Simulation summary

A neutral Au vacancy in fluorite-type Ga₂Au (in the gold-rich limit) was studied in r²SCAN, where its defect formation energy equals 1.4 eV.